* α-cristobalite SiO2(101) with 4.9 single silanols per nm², band of the O-H stretch of hydrogen-bonded OH bonded to Si (2 modes per cell) at the reacting site before the step B-O-H* + HfCl4 → B-O-HfCl3* + HCl (earlier: BCl3 binds at O-H and loses Cl as HCl, then H2O replaces the grafted group's Cl with OH, releasing HCl (twice)), 1.6 nm² cell: rev-vdW-DF2 (remark: such values missed their lab check in r2SCAN+rVV10) intensity-weighted ⟨ν̃_harm⟩ 3447 1/cm
* H2/monoclinic HfO2(001) adsorption system, bare surface, adsorbed without dissociation, 0.95/nm²: r2SCAN+rVV10 (remark: the surface is metastable, as it has a lower form) net charge of the adsorbed species by Bader partitioning 0.01 e, ΔE_vac on adsorption -0.16 eV